First-principles data

At the r²SCAN level, GeSn$_{3}$ (P-4m2, tetragonal) (remark: metallic, and in good metals electrons carry most of the heat; the lattice part leaves out scattering by electrons, so may be too high) shows an electronic contribution to the thermal conductivity (WF law, PBEsol with SOC, 300 K) of 32.00 W/m-K, an orientation-averaged phonon thermal conductivity at 300 K of 18.27 W/m-K, a κ$_{lat}$ ⊥ c at 300 K of 18.37 W/m-K, a c-axis κ$_{lat}$ at 300 K of 18.07 W/m-K and an average lattice thermal conductivity of the isotopically pure crystal at 300 K of 19.30 W/m-K.